{"formula": "TiO(C2H3NO2)(OH)2²⁻ (aq)", "case": "distorted square pyramidal, singlet, ligand bound by 1 O on N and 1 carbonyl O; ligand, in any protonation state: acetohydroxamate", "xc": "ωB97M-V/SMD//B3LYP-D4 with no outer waters", "net atomic charge of titanium from intrinsic atomic orbitals [e]": 1.35, "intrinsic atomic orbital charge on the acetohydroxamate ligand [e]": -1.30, "partial charge of the oxo oxygen in the intrinsic atomic orbital basis [e]": -0.91, "mean IAO charge of the hydroxo ligands [e]": -0.57, "partial charge on the most positive H atom from intrinsic atomic orbital analysis [e]": 0.377}